Formula & Symmetry & Case & Theory & Remark & Result & experiment \\
\hline
SeICl & P1 & - & DD-RSH-CAM & - & computed energy band gap 2.35 eV & - \\
Zr2TiAg & P4/mmm & - & DFT-HSE06 & - & Θ$_{D}$ (elastic) 343.9 K & - \\
Ba$_{2}$GaNbO$_{6}$ & Fm$\bar{3}$m & - & DFT-PBEsol & doubtful & direction-averaged hole mass m$_{h}$ (harmonic mean) 1.277 mₑ & - \\
V$_{6}$AlGe & Pm$\bar{3}$ & - & DFT-r2SCAN & without LO-TO splitting & highest Γ-point phonon frequency 361 cm⁻¹ & - \\
Hf2SnS6 & P-3m1 & at 1 GPa & PET-MAD-S 1.6+D3(BJ) (machine-learned potential) & without LO-TO splitting & highest Γ-point phonon frequency 372 cm⁻¹ & - \\
Be$_{2}$CuInTe$_{4}$ & I$\bar{4}$2m & - & PET-OMat-S (machine-learned potential) & - & mean atomic volume 26.7 Å³/atom & - \\
TaW$_{2}$MoSi$_{8}$ & Cmmm & - & DFT-r2SCAN & - & mean atomic volume 13.7 Å³/atom & - \\
Rb$_{2}$NaP & P6$_{3}$/mmc & (0001) biaxial strain, ε = -1.5% & DFT (LDA) & - & mean atomic volume 30.4 Å³/atom & - \\
AlB2-type ScB2 & P6/mmm & +0.8% biaxial strain in the (0001) plane & DFT-HSE06 & - & computed energy band gap 0.00 eV & unstrained ScB2 (P6/mmm): band gap = 0 eV (a metal, no gap) \\
BaCaBiBr & R$\bar{3}$m & - & rev-vdW-DF2 & - & mean atomic volume 40.6 Å³/atom & - \\
PbGe$_{5}$ & P$\bar{4}$m2 & - & PET-OMAD-S (machine-learned potential) & - & bulk modulus K 53 GPa & - \\
CaSnSeTe & Pmm2 & - & SevenNet-0 (machine-learned potential) & - & Voigt–Reuss–Hill shear modulus 11.90 GPa; Hill Young's modulus E$_{H}$ 31.32 GPa; Poisson's ratio (Voigt–Reuss–Hill average) 0.316; polycrystalline longitudinal sound velocity 3.019 km s⁻¹; aggregate shear-wave velocity V$_{S}$ 1.566 km s⁻¹; Θ$_{D}$ (elastic) 165.6 K & - \\
TiMo2 & Cmmm & - & DFT-PBEsol & - & DOS near E$_{F}$ (about ±0.2 eV) 1.072 states/eV per atom; Voigt–Reuss–Hill shear modulus 52.64 GPa; Hill Young's modulus E$_{H}$ 145.9 GPa; Drude ħω_p (rms average over x, y and z) 6.604 eV; (ρλ)_avg over directions 6.349 10⁻¹⁶ Ω m²; Poisson's ratio (Voigt–Reuss–Hill average) 0.386 & - \\
Sc$_{2}$GaN$_{3}$ & I4/mmm & (001) plane strained biaxially by +2%, remaining dimensions unchanged & WC & - & computed lowest direct bandgap 0.501 eV & - \\
PtPbS & Pca2$_{1}$ & - & SCAN & - & mean atomic volume 20.0 Å³/atom & - \\
MgTiZnGa & Pmmm & - & DFT-r2SCAN & without LO-TO splitting & highest Γ-point phonon frequency 327 cm⁻¹ & - \\